First-principles data

We ran PBE0-D3(BJ)//ωB97X-D3(BJ) on the gas-phase dissociative electron attachment e⁻ + BH(OH)2 → B(OH)2 + H⁻ (remark: not checked against measurements) and found that its thermochemical threshold energy at 0 K is 3.74 eV.
When Al_{Si}-In_{Si} in diamond cubic Si (most stable configuration of each charge state) is calculated with DD-r2SCAN (remark: the pair may not be bound), the transition level above valence band (-1/-2) is 1.12 eV, the pressure coefficient of the transition level's height above the valence band (-1/-2) is -2 meV/GPa and the pressure coefficient of the transition level's depth below the conduction band (-1/-2) is -15 meV/GPa.
When H2Se adsorbed on a free monolayer of MoS2 (coverage 0.72 per nm², intact) is calculated with r2SCAN+rVV10, the net Bader charge on the adsorbate is 0.00 e and the vacuum level shift on adsorption is -0.05 eV.
When wurtzite AlN with Dy on 4.17% of the cation sites (stress-free, one quasi-random Al46Dy2N48 cell) is calculated with hybrid DFT (HSE06) (remark: the same calculation in r2SCAN+rVV10 missed its lab check), the optical permittivity perpendicular to c is 4.26 and the optical permittivity along c is 4.42.
When a Ga atom (bonded to 5 O; 3.48 Å from the defect) at interstitial H (charge -1; as a hydroxyl; nearest metals Zn at 2.4 Å, In at 2.7 Å, In at 2.8 Å, Ga at 2.8 Å and Ga at 3.0 Å) in In-Ga-Zn oxide (amorphous, 1:3:2 metal atomic ratio) is calculated with DFT (r2SCAN) (remark: such values missed their lab check; a learned potential made the glass; it may ionize in a larger cell; metals trap two of the electrons, and in HSE06 such forms are almost never as stable as charge +1; the sign means little, as η is near 1), the quadrupole coupling C_Q of ⁷¹Ga is -15.5 MHz and the field-gradient asymmetry η is 0.90.
When 1L-NbOBr₂ in the NbOI₂-type phase (at -2% strain along the metal-oxygen chain axis with the other axis held, relaxed from a polar start) is calculated with DFT (LDA) (remark: the same calculation in r2SCAN+rVV10 missed its lab check; it has no polar well), the polar displacement of the metals along the metal-oxygen chain axis is 0.000 Å.
When gaseous TaO2(OH) (name: hydroxodioxotantalum) is calculated with PBE0-D3(BJ)//ωB97X-D3(BJ) (remark: not checked against measurements), the vertical ionization energy is 10.17 eV, the adiabatic ionization energy is 9.80 eV, the vertical electron affinity is 2.25 eV, the adiabatic electron affinity is 2.33 eV and the anion vertical detachment energy is 2.57 eV.
When interstitial germanium (Geᵢ) diffusion in alpha-quartz SiO₂ in P3₂21, #154 (path: the lowest for long-range travel along one line, charge +2) is calculated with DD-r2SCAN (remark: not checked against measurements), the lowest principal value of the saddle's elastic dipole less the ground state's orientation average (positive if it expands the crystal) is -3.7 eV, the middle principal value of the saddle's elastic dipole less the ground state's orientation average (positive if it expands the crystal) is -0.4 eV and the highest principal value of the saddle's elastic dipole less the ground state's orientation average (positive if it expands the crystal) is 2.7 eV.
When β-Sr₂GeN₂ (r²SCAN geometry, a < b < c setting) is calculated with PBEsol + Boltzmann transport with a constant relaxation time (remark: the same calculation in r2SCAN missed its lab check on Hall coefficients for a constant mean free path; its Fermi surface is small, so slight doping could change this greatly; the mean Hall coefficient's sign depends on the scattering that is assumed; so anisotropic that a polycrystal's value can lie far from the mean), the ordinary weak-field Hall coefficient at 295 K (negative if electron-like) (field along a) is 145 ×10⁻¹⁰ m³/C, the ordinary weak-field Hall coefficient at 295 K (negative if electron-like) (field along b) is 46.6 ×10⁻¹⁰ m³/C, the ordinary weak-field Hall coefficient at 295 K (negative if electron-like) (field along c) is -327 ×10⁻¹⁰ m³/C and the ordinary weak-field Hall coefficient at 295 K (negative if electron-like) (averaged over directions) is -45.0 ×10⁻¹⁰ m³/C.
We ran DFT-PBEsol on Sb migration by the interstitial mechanism in wurtzite AlN in P63mc (path: the lowest for long-range travel within one plane, charge -1) (remark: depends on the cell's size; a rival form or path lies close; not checked against measurements) and found that its migration volume (positive if pressure raises the barrier) is 2.6 Å³, its slope of the migration barrier with tensile biaxial strain in the (001) plane is 222 meV/%, its slope of the migration barrier with tensile strain under uniaxial stress along [100] (minimum over orientations) is 73 meV/% and its slope of the migration barrier with tensile strain under uniaxial stress along [100] (maximum over orientations) is 88 meV/%.
When the Ti–Cr pair (neutral atoms, isolated) (lowest-energy state found, classical scattering from the repulsive branch, Ti incident on Cr at rest, as a function of laboratory energy) is calculated with scalar-relativistic r2SCAN (remark: not checked against measurements), the nuclear stopping cross section (at 192 eV) is 272 eV Å², the nuclear stopping cross section (at 576 eV) is 511 eV Å², the nuclear stopping cross section (at 1921 eV) is 939 eV Å² and the nuclear stopping cross section (at 5762 eV) is 1370 eV Å².
We ran optB88-vdW//rev-vdW-DF2 on hydrogen loss from adsorbed CH₂NH (CH₂NH* → CH₂N* + H*) on the Ni/Si-terminated NiSi(010) slab with bulk axes b < a < c (remark: not checked against measurements) and found that its reaction energy (each species adsorbed separately) is 0.46 eV.
When 4H-structured LaAlO₃ (fully relaxed) is calculated with DFT (LDA) (remark: not checked against measurements; the 4H hexagonal cell's phonons weren't tested), the energy relative to the perovskite phase is 440.0 meV per formula unit.
When bis(cyclopentadienyl)ruthenium adsorbed on amorphous TiO₂ with 4.1×10¹⁴ OH/cm² (in-plane cell area 1.46 nm², pressure of the gas 10 Pa) is calculated with transition-state theory on HSE06-D3(BJ)//r2SCAN+rVV10 (remark: not checked against measurements; one patch of a glass that a learned potential made), the log10 of the equilibrium fractional coverage by the intact molecule, ignoring reactions (250 °C) is -1.5.
We ran PBEsol ΔSCF on r2SCAN+rVV10 geometries on a Si atom (in C3H7Si; bonded to C, and to 4 W of the surface) of reacted Si(nPr)Cl3 (split into C3H7Si (on W) and 3 × Cl (on W)) on bare (110)-oriented tungsten surface (adsorbate coverage of 0.88 per nm²) (remark: not checked against measurements; other products may be lower) and found that its core-level Si 2p3/2 binding-energy shift (relative to Si bonded to C and 3 Cl in gaseous Si(nPr)Cl3, after adding the adsorbate-free surface's work function) is -4.94 eV.
We ran DFT (r2SCAN) on the Be_{Ga} defect in wurtzite GaN (most stable configuration of each charge state) (remark: one charge would lose its carrier to a band; not checked against measurements) and found that its transition level above valence band (0/-1) is -0.06 eV, its pressure coefficient of the transition level's height above the valence band (0/-1) is -18 meV/GPa and its pressure coefficient of the transition level's depth below the conduction band (0/-1) is 54 meV/GPa. Experimentally, GaN (P63mc) has a defect level above the valence band of 0.113 eV (for Be, acceptor, -/0 transition, Ga site, photoluminescence).